Simulation summary

When marcasite FeTe₂ in Pnnm (at 600 K) is calculated with DFT (r2SCAN), the lattice thermal conductivity within one 100 nm grain (a) is 6.4 W/(m K), the lattice thermal conductivity within one 100 nm grain (b) is 5.8 W/(m K) and the lattice thermal conductivity within one 100 nm grain (c) is 6.1 W/(m K).
We ran DFT (r2SCAN) on Ga₂Se₃O₁₂ in R3̄ and found that its mean linear thermal expansion at 300 K is 7.3 ppm/K, its mean linear thermal expansion from 300 to 1000 K is 9.0 ppm/K, its fully quasi harmonic thermal expansion at 300 K is 7.5 ppm/K, its mean Gruneisen parameter at 300 K is 0.58, its thermal pressure at 300 K is 1.2 MPa/K and its zero point swelling is 0.87 % of volume.
We ran r2SCAN+U on Ba2LaMoO6 in P21/c and found that its rms displacement at 298 K (Ba, a) is 0.100 Å, its rms displacement at 298 K (Ba, b) is 0.105 Å, its rms displacement at 298 K (Ba, c) is 0.099 Å, its rms displacement at 298 K (La, a) is 0.074 Å, its rms displacement at 298 K (La, b) is 0.072 Å and its rms displacement at 298 K (La, c) is 0.076 Å.
When Cd5Te4S in R3m is calculated with r2SCAN and r2SCAN+rVV10 (remark: signs depend on the cell's orientation), the electrons' part of the Pockels coefficient (r33) is 6.34 pm/V, the electrons' part of the Pockels coefficient (r22) is -2.92 pm/V, the electrons' part of the Pockels coefficient (r13) is -1.01 pm/V and the electrons' part of the Pockels coefficient (r51) is -1.00 pm/V.